- Pb5S4Te [C2/m, no. 12]: r2SCAN meta-GGA (remark: doubtful) orientationally averaged effective hole mass (harmonic average) 0.158 m_e
- BeZn3S4 [I-42m, no. 121]: r2SCAN meta-GGA orientationally averaged effective hole mass (harmonic average) 0.449 m_e, ΔE (vs. P-43m phase) -8.23 meV atom⁻¹
- LaTiBiO6 [P312, no. 149]: OFR2 (remark: doubtful) orientationally averaged effective hole mass (harmonic average) 3.595 m_e
- MgAg2Te2 [P-3m1]: DFT (PBEsol) orientationally averaged effective hole mass (harmonic average) 0.434 m_e, Voigt–Reuss–Hill shear modulus 21.46 GPa, aggregate Young's modulus Y (VRH) 57.14 GPa, elastic stiffness c11 79.14 GPa, elastic stiffness c12 49.06 GPa
- AgGa3P2Se2 [P-4m2, no. 115]: vdW-DF3-opt1 orientationally averaged effective hole mass (harmonic average) 0.151 m_e
- FrCsAgAlCl6 [F-43m, no. 216]: DFT (PBEsol) (remark: doubtful) orientationally averaged effective hole mass (harmonic average) 1.087 m_e
- Na2YScSe4 [P2/m]: DFT-LDA orientationally averaged effective hole mass (harmonic average) 0.369 m_e
- Ca3GeF2 [Cmcm, no. 63]: MS1 (remark: doubtful) orientationally averaged effective hole mass (harmonic average) 0.371 m_e
- LuTaO4 [I4_1/a, no. 88]: r2SCAN meta-GGA orientationally averaged effective hole mass (harmonic average) 2.018 m_e, ΔE (vs. C2/c phase) 10.45 meV atom⁻¹
- Ba3OS2 [P-3m1]: OFR2 orientationally averaged effective hole mass (harmonic average) 0.683 m_e
- BiGaO3 [Cm, no. 8]: DFT-LDA orientationally averaged effective hole mass (harmonic average) 0.987 m_e
- HfPb2GeO8 [Cmmm]: DFT (PBEsol) orientationally averaged effective hole mass (harmonic average) 1.855 m_e, Voigt–Reuss–Hill shear modulus 73.18 GPa, aggregate Young's modulus Y (VRH) 192.4 GPa, νH 0.315, longitudinal acoustic velocity (polycrystalline average) 5.548 km s⁻¹